Calculated properties

| compound | symmetry | case | theory | result |
|---|---|---|---|---|
| monoclinic Ru₂Ir₂Si₃P | P2₁/c | - | r²SCAN | G 122 GPa; Young modulus 314 GPa |
| RbTa7Mo2N10 | P63/mmc | - | r2SCAN+rVV10 | elongation of the Wulff shape 1; equilibrium morphology flatness 6.92; relative area of the most exposed facet family in the Wulff construction 79 %; average surface energy γ_avg of the Wulff particle 0.89 J m⁻²; formation energy E_f of 5 nm NPs -1.009 eV atom⁻¹; Wadell sphericity of the Wulff polyhedron 0.52 |
| triclinic Ag₂CuAsO₄ | P1 | - | HSE | calculated bandgap 1.07 eV |
| monoclinic Ta₂MoTe₆ | C2/m | - | r2SCAN+D4 | magnetization M 0.00 μB per atom |
| Co6Sn2B | Fm-3m | - | r²SCAN | volume per atom 11.8 Å³/atom |
| rhombohedral ordered Mg₀.₅Hg₀.₅Se | R-3m | - | r²SCAN | magnetization M 0.00 μB per atom |
| cubic MgO | Fm-3m | - | r2SCAN's harmonic phonons, and in part a learned potential's expansion of a structure that it relaxed and DFT didn't | zero-point renormalization of the band gap (r2SCAN phonons) -683 meV; band gap renormalization at 300 K relative to the static lattice (r2SCAN phonons) -791 meV; dE_g/dT near 300 K (r2SCAN phonons) -0.811 meV/K |
| MnTiN2 | I41/amd | - | r²SCAN | site magnetic moment (max.) 3.45 Bohr magnetons; net magnetization 1.13 T; absolute value of the spin polarization at EF 13 %; energy of the lowest non-ferromagnetic order relative to the ferromagnetic state 9 meV per magnetic atom |
| triclinic Li₄WO₅ | P-1 | - | r²SCAN | volumetric mass density 5.48 g/cm³; decomposition energy ΔEd (compound minus competing phases) -52 meV atom⁻¹; E_coh 5.23 eV atom⁻¹ |
| cubic AlZr₆N₈ | Fm-3m | - | r²SCAN | magnetization M 0.00 μB per atom |
| cubic NiZn₄(211) slab | Im-3m | NM calculation | r²SCAN | γ_surf 1.00 J m⁻² |
| monoclinic ordered TlInSe₀.₅S₁.₅ | C2/c | - | r2SCAN+rVV10 | magnetization M 0.00 μB per atom |